Nb4SiC2P [P-6m2] | PET-OMat-S (machine-learned potential) | shear modulus (Hill average): 113.4 GPa | Young's modulus (Hill average): 285.4 GPa | elastic constant C11: 316.6 GPa | elastic constant C12: 100.2 GPa | elastic constant C13: 161.5 GPa | elastic constant C33: 298.9 GPa
TiNi2 [Fd-3m] | EAM (force field) | lowest optical phonon at the zone centre (negative if imaginary): 84.50 cm⁻¹